Simulation summary

## RhAu4, (101) film, about 10 Å thick ({531} on the underlying cubic axes), with Pt for the outermost Au
HISS+SOC results
remark: doubtful
average DOS within approximately ±0.2 eV of the Fermi level: 0.344 states/eV per atom

## Y2TeS (P6_3/mmc, hexagonal)
DFT-PBEsol results
average DOS within approximately ±0.2 eV of the Fermi level: 0.261 states/eV per atom
Hill-averaged shear modulus GH: 47.68 GPa
E_VRH: 120.3 GPa
elastic tensor component C11: 125.8 GPa
elastic tensor component C12: 53.05 GPa
elastic tensor component C13: 65.86 GPa